bare bixbyite Y2O3(111), surface O atom (bonded to 3 Y, and to Si of the adsorbate; 0.2 Å above the adsorbate-free surface's top heavy atom) beside reacted SiMe3Cl (split into C3H9Si (on O and Y) and Cl (on Y)), coverage 0.52 per nm²
functional: r2SCAN+rVV10
remark: other products may be lower
min. O-Y bond distance: 2.40 Å
longest O–Y bond: 2.42 Å
O(surface)-Si(adsorbate) bond distance: 1.65 Å